DFT-r2SCAN predicts that MgPt₅Sn in P4/mmm, No. 123 has a calculated bandgap energy of 0.0 eV. HSE06+D3 gives CHCl₃ in P6₃, No. 173 (pressure: 3 GPa) a calculated bandgap energy of 6.6 eV. M06-2X gives ordered Ga₀.₁₂₅Al₀.₈₇₅P₀.₂₅As₀.₇₅ in Pm, No. 6 a calculated bandgap energy of 4.2 eV. PBEsol+DMFT predicts that CaRuNi₃O₈ in R3̄m, No. 166 has a calculated bandgap energy of 0.0 eV. DFT-HSE06 predicts that Sn2Si4GeC in Pm (+3.38% shear strain between [001] and [010]) has a calculated bandgap energy of 0.0 eV. DFT-r2SCAN predicts that Nb₂W₂CN₂ in Imm2, No. 44 has a calculated bandgap energy of 0.0 eV. DFT-r2SCAN predicts that Y₂CoAuO₆ in R3̄, No. 148 (remark: doubtful) has a calculated bandgap energy of 0.7 eV. DFT-r2SCAN gives gamma-SeO₂ in Pmc2₁, No. 26 a calculated bandgap energy of 4.0 eV. DFT-r2SCAN gives Ti₈Cr in I4/mmm, No. 139 a calculated bandgap energy of 0.0 eV. DFT-HSE06 predicts that ordered In₀.₇₅Ga₀.₂₅As₀.₂₅Sb₀.₇₅ in Pm, No. 6 has a calculated bandgap energy of 0.2 eV. r2SCAN+rVV10 gives ScTiPt in P6̄2m, No. 189 a calculated bandgap energy of 0.0 eV. optB88-vdW gives W₂Mo₂CrN₅ in P3m1, No. 156 (pressure: 10 GPa) a calculated bandgap energy of 0.0 eV. HSEsol predicts that Cd3PtGa3Ge2 in P-62m has a calculated bandgap energy of 0.0 eV. revTPSS predicts that HfNbS3Te in P3m1 (+1.5% uniaxial strain along [1-100], other dimensions held) has a calculated bandgap energy of 0.0 eV. HSE12s gives ordered Sr₁.₅Ca₁.₅Si₅ in C2, No. 5 a calculated bandgap energy of 0.0 eV. DFT-HSE06 predicts that InAgS in R3̄m, No. 166 has a calculated bandgap energy of 0.0 eV. BEEF-vdW gives Ti₂CuAl₂ in R3m, No. 160 a calculated bandgap energy of 0.0 eV. TASK predicts that CsRbLi₂SiO₄ in P1̄, No. 2 has a calculated bandgap energy of 7.0 eV. evGW0@PBEsol gives Ge₂Bi₂Te₅ in Cm, No. 8 (+1.6% (100) biaxial strain, out-of-plane dimension fixed) a calculated bandgap energy of 0.5 eV. DFT-r2SCAN gives Y₃In₂N₅ in Immm, No. 71 a calculated bandgap energy of 1.3 eV. MS0 gives Co₅NiSe₈ in F4̄3m, No. 216 (same cell size and shape as Co₅NiS₈) a calculated bandgap energy of 0.0 eV. evGW@r2SCAN gives B-Ta₂O₅ in C2/c, No. 15 (-3% [100] uniaxial strain) a calculated bandgap energy of 5.5 eV. When unstrained Ta2O5 (phase not stated) is measured, the band gap is 3.9 eV. B3LYP predicts that B₃AlP₄ in Amm2, No. 38 has a calculated bandgap energy of 2.0 eV. DFT-r2SCAN gives 15R-ZnS (+0.75% [0001] uniaxial strain) a calculated bandgap energy of 2.7 eV. When unstrained ZnS (zincblende, F-43m) is measured, the band gap is 3.68 eV (300 K).